Crystal & Space group & System & Functional & Remark & Result \\
\hline
(0001)-oriented β-Si$_{3}$N$_{4}$ with 6.0 NH$_{2}$ and 6.0 NH surface species per nm² & - & loss peak (mostly the scissor of NH2 bonded to Si) in the infrared difference spectrum (after less before, reacting groups only, field normal to the surface, 20 cm-1 line width) of the step N-H* + SiH3(NiPr2) → N-SiH3* + HNiPr2, 1.5 nm² cell & r2SCAN+rVV10 & such values missed their lab check in r2SCAN+rVV10; the product may have lower forms & harm. freq. 1532 1/cm \\
(0001)-oriented hexagonal La$_{2}$O$_{3}$ with a hydroxylated surface (OH coverage: 10.0 nm⁻²) & - & band of the O-H stretch of OH bonded to three La (8 modes per cell), 1.2 nm² cell & PBEsol & such values missed their lab check in r2SCAN+rVV10; one of several forms of this termination & intensity-weighted band center in the harmonic approximation 3520 1/cm \\
monoclinic Ga$_{2}$O$_{3}$ & - & Ga vacancy next to a N dopant on an O site, charge +4, at a 4-fold site of Ga and a 4-fold site of O, C1 but nearly Cs symmetry, local vibrational mode: the 3rd highest of 3, mostly of atoms other than the defect's N & RPBE at r2SCAN's lattice & its lab check passed, but had no case like this & harm. freq. 1044 1/cm \\
AlN(10$\bar{1}$0) surface with each top-layer Al capped by one NH$_{2}$ and each top-layer N by one H & - & band of the bend of NH bonded to three Al (the highest in wavenumber of 3 such; one mode per cell) at the reacting site after the step N-H* + HfCl4 → N-HfCl3* + HCl, 0.9 nm² cell & rev-vdW-DF2 & the product may have lower forms & harm. freq. 1073 1/cm \\
Si(100)-(2×1):H,OH (one of each per dimer, OH at the same end of every dimer in a row) & - & band of the bend of OH bonded to Hf and Si (one mode per cell) at the reacting site after the step O-H* + HfCl4 → O-HfCl3* + HCl, 1.2 nm² cell & r2SCAN+rVV10 & the product may have lower forms & harm. freq. 1062 1/cm; ω$_{harm}$ (D in place of H) 784 1/cm \\
aminated monoclinic HfO2(001), with 3.8 bridging NH2 and 3.8 bridging OH per nm² & - & band of the antisymmetric Hf-O stretch of OH bonded to two Hf (mixed with the skeletal bend at Hf bonded to N and six O; 4 modes per cell), 1.1 nm² cell & rev-vdW-DF2 & such values missed their lab check in r2SCAN+rVV10; less sure, as it couples to atoms that were held & intensity-weighted band center in the harmonic approximation 513 1/cm \\
hafnon (HfSiO$_{4}$) & - & B dopant on a Si site, charge -1, D2d symmetry, local vibrational mode: the highest of 3, in a phonon gap & HSE06 at r2SCAN's lattice & its lab check passed, but had no case like this & harm. freq. 836 1/cm \\
gaseous BiBr3⁻ & - & doublet, anion of: bismuth tribromide & ωB97X-D3(BJ) & - & harmonic frequency 1 of 6 (lowest to highest) 5 1/cm; harmonic frequency 2 of 6 (lowest to highest) 27 1/cm; harmonic frequency 3 of 6 (lowest to highest) 47 1/cm; harmonic frequency 4 of 6 (lowest to highest) 156 1/cm; harmonic frequency 5 of 6 (lowest to highest) 159 1/cm; harmonic frequency 6 of 6 (lowest to highest) 210 1/cm \\
gaseous MnCl2⁻ & - & quintet, anion of: manganese dichloride & ωB97X-D3(BJ) & - & harmonic frequency 1 of 4 (lowest to highest) 90 1/cm; harmonic frequency 2 of 4 (lowest to highest) 90 1/cm; harmonic frequency 3 of 4 (lowest to highest) 280 1/cm; harmonic frequency 4 of 4 (lowest to highest) 399 1/cm \\
wurtzite GaN & P63mc & interstitial H next to interstitial N, charge +1, C1 symmetry, local vibrational mode: the highest of 7, mainly a stretch of N-H & PBEsol at r2SCAN's lattice & - & harm. freq. 3002 1/cm \\
hydroxylated m-ZrO$_{2}$($\bar{1}$11) surface at a bridging OH coverage of 4.5 nm⁻² & - & band of the O-H stretch of OH bonded to two Zr (the lower in wavenumber of 2 such; one mode per cell) at the reacting site after the step O-H* + MoO2Cl2 → O-MoO2Cl* + HCl, 1.3 nm² cell & PBEsol & such values missed their lab check in r2SCAN+rVV10; the product may have lower forms & harm. freq. 3674 1/cm \\
gaseous GeFCl & - & name: chlorofluorogermylene & ωB97X-D3(BJ) & - & harmonic frequency 1 of 3 (lowest to highest) 214 1/cm; harmonic frequency 2 of 3 (lowest to highest) 414 1/cm; harmonic frequency 3 of 3 (lowest to highest) 680 1/cm \\
Q³ α-cristobalite SiO$_{2}$(101) surface (4.9 SiOH nm⁻²) & - & band of the Hf-H stretch of HfH bonded to five C, N and O (one mode per cell) at the reacting site after the step O-Hf(C5H5)(NMe2)2* → O-HfH(C5H5)(NMe2)* + MeN=CH2 (earlier: HfCp(NMe2)3 binds at O-H and loses NMe2 as HNMe2), 1.6 nm² cell & PBEsol & such values missed their lab check in r2SCAN+rVV10; the product may have lower forms & harm. freq. 1513 1/cm \\
Ge(100)-(2×1):H,OH (one of each per dimer, OH at the same end of every dimer in a row) & - & band of the rock of CH3 bonded to Si (the highest in wavenumber of 3 such; 3 modes per cell) at the reacting site after the step O-H* + SiMe3(NMe2) → O-SiMe3* + HNMe2, 1.3 nm² cell & r2SCAN+rVV10 & the product may have lower forms & intensity-weighted band center in the harmonic approximation 855 1/cm; ω$_{harm}$ (D in place of H) 738 1/cm \\
gaseous MnO2⁻ & - & quintet, anion of: manganese dioxide & ωB97X-D3(BJ) & - & harmonic frequency 1 of 3 (lowest to highest) 226 1/cm; harmonic frequency 2 of 3 (lowest to highest) 846 1/cm; harmonic frequency 3 of 3 (lowest to highest) 913 1/cm \\
gaseous BCl(OH)⁺ & - & singlet, cation of: chloro(hydroxo)boron & ωB97X-D3(BJ) & - & harmonic frequency 1 of 6 (lowest to highest) 365 1/cm; harmonic frequency 2 of 6 (lowest to highest) 398 1/cm; harmonic frequency 3 of 6 (lowest to highest) 473 1/cm; harmonic frequency 4 of 6 (lowest to highest) 754 1/cm; harmonic frequency 5 of 6 (lowest to highest) 1891 1/cm; harmonic frequency 6 of 6 (lowest to highest) 3808 1/cm \\
bare Mo(110) & - & band of the antisymmetric Mo-N stretch of NH2 bonded to two Mo (one mode per cell) at the reacting site after the step NH3 → NH2* + H* (NH3 dissociates at a bond to H), 1.1 nm² cell & PBEsol & such values missed their lab check in r2SCAN+rVV10; the product may have lower forms & harm. freq. 350 1/cm \\
gaseous SnHI & - & name: hydridoiodotin & ωB97X-D3(BJ) & - & harmonic frequency 1 of 3 (lowest to highest) 217 1/cm; harmonic frequency 2 of 3 (lowest to highest) 586 1/cm; harmonic frequency 3 of 3 (lowest to highest) 1776 1/cm \\
sinoite (Si$_{2}$N$_{2}$O) & - & O vacancy next to a N-on-O antisite defect, charge +1, Cs symmetry, local vibrational mode: the 2nd highest of 2, in a phonon gap & HSE06 at r2SCAN's lattice & its lab check passed, but had no case like this; the structure may be metastable in r2SCAN; may lie within the host's longitudinal optical band & harm. freq. 802 1/cm \\
wurtzite ZnO & P63mc & Sn on Zn's site next to interstitial H, charge +1, Cs symmetry, local vibrational mode: the highest of 4, mainly a stretch of O-H & RPBE at r2SCAN's lattice & - & harm. freq. 3433 1/cm \\
H-saturated Si$_{0.5}$Ge$_{0.5}$(100)-(2×1) with one H per dimerized surface atom & - & band of the rock of CH3 bonded to Si (the highest in wavenumber of 3 such; 3 modes per cell) at the reacting site after the step Si-H* + SiMe3(NMe2) → Si-SiMe3* + HNMe2, 1.2 nm² cell & r2SCAN+rVV10 & one random arrangement of the alloy; the product may have lower forms & intensity-weighted band center in the harmonic approximation 847 1/cm; ω$_{harm}$ (D in place of H) 709 1/cm \\
gaseous CoFCl2⁻ & - & quartet, anion of: dichlorofluorocobalt & ωB97X-D3(BJ) & - & harmonic frequency 1 of 6 (lowest to highest) 95 1/cm; harmonic frequency 2 of 6 (lowest to highest) 117 1/cm; harmonic frequency 3 of 6 (lowest to highest) 126 1/cm; harmonic frequency 4 of 6 (lowest to highest) 308 1/cm; harmonic frequency 5 of 6 (lowest to highest) 356 1/cm; harmonic frequency 6 of 6 (lowest to highest) 553 1/cm \\
α-Al2O3 & R-3c & C on Al's site next to interstitial O, charge -1, C1 symmetry, local vibrational mode: the highest of 3, shared by the defect's O and C & r²SCAN & its lab check passed, but had no case like this & harm. freq. 2011 1/cm; harmonic LVM frequency (defect carbon as ¹³C instead of ¹²C) 1963 1/cm; ¹⁸O-labelled mode wavenumber in the harmonic approximation (label replacing the ¹⁶O of the defect) 1967 1/cm \\
4H-SiC & - & H at an interstitial site next to an As dopant on a Si site, 4H polytype, charge 0, Cs symmetry, local vibrational mode: the highest of 3 & HSE06 at r2SCAN's lattice & - & harm. freq. 1506 1/cm \\